- magnesium copper phosphide (MgCu4P2) (#166), +2% uniaxial strain along [11-20], other dimensions held: SevenNet-0 (machine-learned potential) energy relative to the unstrained cell 2.934 meV/atom, uniaxial stress, positive in tension 3.316 GPa
- uranium zinc germanide (UZn2Ge2) (#139): r2SCAN density of states within about 0.2 eV of the Fermi level 0.459 states/eV per atom, spin polarisation near the Fermi level 35.22 %, largest spin moment on one atom 2.486 μB
- lanthanum lutetium vanadium oxide (LaLuV2O8) (#119), -2.4% biaxial strain in the (100) plane: MACE-MPA-0 (machine-learned potential) volume 13.9 Å³ per atom
- ordered Ba0.5Sr0.5BF5 (#44): PBEsol mean electron effective mass 0.54 electron masses
- hafnium nickel germanide (HfNi6Ge6) (#191): PBEsol volume 13.1 Å³ per atom
- hafnium niobium chromium nitride (Hf2Nb3CrN6) (#156): r2SCAN density of states within about 0.4 eV of the Fermi level 0.381 states/eV per atom, spin polarisation near the Fermi level -0.74 %, largest spin moment on one atom 2.510 μB
- cesium rubidium mercury telluride (CsRbHgTe) (#93): HSE06 volume 44.0 Å³ per atom
- Pd-Ni-Ga compound Pd6NiGa (#123): r2SCAN volume 14.3 Å³ per atom